DFT results

At the SevenNet-0 (machine-learned potential) level, intermetallic Co$_{2}$AgCu (Cm) (remark: doubtful: it relaxed to a cell whose proportions differ from the given one's by over 8%) shows a V/N of 13.1 Å³/atom.

At the HSE06@PBE level, a sheet of In2SeS (P63mc) (3 layers) (remark: doubtful) shows a VBM depth below vacuum of 6.41 eV.

At the revPBE level, the (100) surface of TiWNi4 (C2/m) (7.7 Å film) shows a calculated E$_{g}$ of 0.00 eV.

According to GGA-PBEsol, a two-dimensional structure of BiSbSe$_{2}$Te has an electron affinity χ of 4.76 eV.

At the GGA-PBEsol level, the vanadium iron bismuth antimonide V$_{2}$Fe$_{2}$BiSb (P-4m2) shows a V/N of 16.2 Å³/atom.

According to r²SCAN, a zinc-blende InP(110) slab (10.4 Å thick film) has a γ$_{surf}$ of 0.73 J/m^2. When it is measured, the surface energy is 0.86 J/m² ((110) face, fracture surface energy).

According to r²SCAN, Sb incorporated on the S sublattice (site 1 of 2) in a sheet of ordered GeS$_{0.5}$Se$_{0.5}$ (doped with 25% antimony) has a work function Φ of 4.46 eV.

According to PBE0@PBE, a LiBC(11-20) slab (P6$_{3}$/mmc) (5.5 Å thick film) has a calculated E$_{g}$ of 1.99 eV.

According to HSE06@PBE, an ordered Mg$_{0.5}$Cd$_{0.5}$S$_{0.5}$Te$_{0.5}$(11-20) slab (P3m1) (4.3 Å thick film) has an electron affinity χ of 3.15 eV.

At the BLYP level, ordered PbS$_{0.8}$Se$_{0.2}$ (R-3m) (remark: doubtful) shows a CBM effective mass of 0.16 m₀.

According to GGA-PBEsol, Al incorporated on the As sublattice (next to 3 Nb and 2 Ta) in tantalum niobium molybdenum arsenide TaNb$_{2}$MoAs$_{8}$ (Cm) (doped with 4.17% aluminum) has a near-Fermi-level density of states (DOS, window half-width ≈ 0.4 eV) of 0.295 states/eV per atom.

According to HSE06@PBE, a two-dimensional structure of CdI2-type MgI$_{2}$ (P-3m1) (3-layer stack) has an electron affinity χ of 2.42 eV.